Calculated properties

Within r2SCAN meta-GGA, WHg₂TlF₆(010) in Immm (7.8 Å thick) is found to have a work function Φ of 3.77 eV.

Within HSE06 hybrid DFT, Ti₃VC₂N₂(010) in C2/m (6.0 Å thick) is found to have a work function Φ of 3.60 eV.

Within r2SCAN meta-GGA, a (100) film of MgSnP (about 9 Å thick, orientation given in the ordered crystal's axes, with calcium in place of the outermost magnesium) is found to have a work function Φ of 2.73 eV.

Sb_Se (site 4 of 6) in a sheet of Hf₄ZrS₄Se₆ (16.7% Sb doping) was studied in TASK (remark: doubtful), where its work function Φ equals 5.73 eV.

The (10-10) surface of Hf2VC3 in P-3m1 (10.9 Å film) was studied in r2SCAN meta-GGA, where its work function Φ equals 3.30 eV.

LaTaGe(100) in P4/nmm (10.1 Å thick) was studied in HSEsol, where its work function Φ equals 3.31 eV.

Within HSE06 hybrid DFT, the (110) surface of HfTiPdCu in P4mm (9.1 Å film) is found to have a work function Φ of 4.25 eV.

Within HSE06 hybrid DFT, RhSn₂(101) in I4/mcm (6.4 Å thick) is found to have a work function Φ of 4.34 eV.